{"compound": "α-cristobalite SiO2(101) with 4.9 single silanols per nm²", "system": "C atom (in C3H8ClOSi; bonded to 2 H, C and Si) of the adsorbed product of the step O-Si(nPr)Cl2* + H2O → O-Si(nPr)Cl(OH)* + HCl (earlier: Si(nPr)Cl3 binds at O-H and loses Cl as HCl), coverage 0.61 per nm²", "method": "HSE06 ΔSCF on r2SCAN+rVV10 geometries", "remark": "its lab check passed, but had no case like this; the product may have lower forms", "E_B(C 1s) (adsorbate-free surface E_vac = 0, calibrated to one experimental line) [eV]": 290.00}